First-principles data

| Compound | Space group | Method | Formation energy [eV atom⁻¹] |
|---|---|---|---|
| NaRa | Pm-3m | r²SCAN | 0.02 |
| Tl2InSb | P4/nmm | r²SCAN | -0.01 |
| Lu3Al5C6 | P31m | r2SCAN+rVV10 | -0.46 |
| Sr2IrAl | P-6m2 | r²SCAN | -0.47 |
| Y2ZnN2S | P63/mmc | r²SCAN | -1.61 |
| KHgAsO4 | Fdd2 | r²SCAN | -1.32 |
| LiN2 | P63/mmc | r²SCAN | -0.27 |
| LiPtSb | P63mc | r²SCAN | -0.64 |
| ScZr2Tc | Fm-3m | r²SCAN | -0.08 |
| ordered CsIn0.5Al0.5F3 | Fm-3m | r2SCAN+rVV10 | -3.21 |
| Cs2MgGeCl6 | Fm-3m | r2SCAN+rVV10 | -1.95 |
| InGaAl2Sb4 | R3m | r2SCAN+rVV10 | -0.21 |